Simulation summary

| formula | symmetry | case | method | remark | ⁶⁷Zn quadrupolar coupling constant CQ [MHz] | Voronoi atomic spin population ρ [electrons] |
|---|---|---|---|---|---|---|
| wurtzite ZnO | P63mc | Ag on Zn's site next to a vacancy of O, charge 0, spin 1/2, about Cs symmetry, nucleus: Zn with 3 O at 1.94 to 1.95 Å, 2.77 Å from the atom with the most spin, mean of 2 alike | r2SCAN on HSE06 geometries | this charge is never the stable one | 33.4 | 0.123 |